Calculated properties

Task: estimate the r2SCAN result for Ti2CuLa5O7S5 (#62).
Answer: hole effective mass along the b axis 1.3 m0, m_h* along a 16 m0 and c-axis hole mass m_h,c 18 m0

Q: What does r2SCAN give for CrSr2O5 (#12)?
A: The hole effective mass along the b axis is 1.1 m0 and the hole band mass in a direction inclined at 10° to [001] is 13 m0.

Q: What does r2SCAN give for PaPuMoO6 (P-31c)?
A: The hole effective mass in the ab plane is 8.7 m0 and the c-axis hole mass m_h,c is 2.2 m0.

Q: What does r²SCAN+rVV10 give for In2FeSe4 (#82)?
A: The hole effective mass in the ab plane is 3.5 m0 and the c-axis hole mass m_h,c is 31 m0.

Q: What does r²SCAN+rVV10 give for Tl2TiB2O6 (#166)?
A: The hole effective mass in the ab plane is 1.4 m0.

Q: What does r²SCAN+U give for Ni5Ba6O15 (#155)?
A: The hole effective mass in the ab plane is 22 m0 and the c-axis hole mass m_h,c is 19 m0.

Q: What does r²SCAN+rVV10 give for ZrRb2As2S6 (#147)?
A: The hole effective mass in the ab plane is 1.2 m0 and the c-axis hole mass m_h,c is 11 m0.

Task: estimate the r²SCAN+rVV10 result for SrPtH2Cl8 (P-1).
Answer: effective hole mass at 5 degrees from the direction perpendicular to the a–c plane 1.5 m0, hole effective mass at 7° from the a axis 6.5 m0 and hole effective mass m_h* at 5° from the (001) normal 26 m0